Simulation summary

Within PBEsol+U, CaFeSi$_2$O$_6$ (C2/c) (under uniaxial strain of -1.5% in the [001] direction) is found to have a total magnetic moment per atom of 0.40 μB/atom.
Within DFT-LDA, Bi$_2$IrCoO$_6$ (P4mm) is found to have an average DOS within approximately ±0.2 eV of the Fermi level of 0.637 states/eV per atom, a spin polarization ratio near the Fermi energy of -51.53 % and a maximum site-projected spin moment of 1.534 μB.
PbSiGe2 (P-4m2) (-1% biaxial strain in the (001) plane) was studied in rev-vdW-DF2, where its average DOS within approximately ±0.2 eV of the Fermi level equals 0.131 states/eV per atom, its E(ε) − E(0) equals 1.451 meV atom⁻¹ and its ⟨σ$_∥$⟩ (tension positive) equals -0.847 GPa.
Within DFT (PBEsol), cubic PdS$_2$ is found to have a theoretical density of 5.641 g cm⁻³, an average nearest-neighbour interatomic distance of 2.194 Å, a lattice parameter a of 5.856 Å and an average distance from the S site to its 4 nearest neighbors of 2.374 Å. Experiment gives PdS2 (Pbca) a density of 4.91 g/cm³.
C5Si7 (P3m1) (at 1.5 GPa) was studied in PET-OMAD-S (machine-learned potential), where its volume per atom equals 11.5 Å3/atom.
Hf$_2$ZrSiO$_8$ (I$\bar{4}$m2) (lattice fixed to that of Hf$_2$TiSiO$_8$) was studied in DFT (r2SCAN), where its effective mass of electrons equals 0.68 mₑ.
Within PBE+rVV10L, WMo (Cmmm) (remark: doubtful: it includes the strain energy of another functional's geometry) is found to have a formation enthalpy of 0.00 eV atom⁻¹.
WMo$_3$Te$_8$ (Pmm2) (under uniaxial strain of -2% in the [001] direction) was studied in optB88-vdW, where its calculated electronic band gap equals 0.74 eV.